* InGaZnO4 with an amorphous structure, O atom (bonded to 2 In and 1 Ga; 2.96 Å from the defect) at an O vacancy (charge 0; the missing O was bonded to 2 Ga and 1 Zn; nearest metals Ga at 1.4 Å, Ga at 1.5 Å, Zn at 2.8 Å, In at 2.9 Å and In at 3.4 Å): DFT-r2SCAN (remark: not checked against measurements; a learned potential made the glass; includes a lasting rearrangement of the glass; with the core hole its sign may differ) initial-state contribution to the O 1s binding energy shift from the average over O atoms in the defect-free film -0.43 eV, O 1s BE shift (initial state only, same atom, defective minus pristine) 0.07 eV